formula, case, method, remark, result
geminal-silanol-terminated α-quartz SiO2(0001) (9.7 OH nm⁻²), "etch step (*O)Si(OH)3 + H2O(g) → *OH + Si(OH)4(g) (H2O breaking the last Si-O back bond, with a neighbouring group of the surface as the proton's relay; once the site has reacted with 1 H2O), 1.44 nm² surface cell", rev-vdW-DF2//r2SCAN+rVV10, r2SCAN+rVV10 missed its lab check on barriers; a higher saddle may lie on the way, "activation energy from the adsorbed state 1.67 eV; transition-state energy relative to the separated reactants 1.03 eV; backward activation energy Ea,b (adsorbed products as reference) 1.28 eV"
H-terminated Si(111) with one H per top-layer Si atom, "etch step (*Si)3SiH + HBr(g) → (*Si)3SiBr + H2(g) (HBr replacing H), 1.15 nm² surface cell", ωB97M-V//r2SCAN+rVV10, r2SCAN+rVV10 missed its lab check on barriers, "activation energy from the adsorbed state 1.40 eV; transition-state energy relative to the separated reactants 1.28 eV; transition-state energy relative to the adsorbed products 2.25 eV; effective barrier including desorption, defined as the largest rise from any state to a later state 1.40 eV"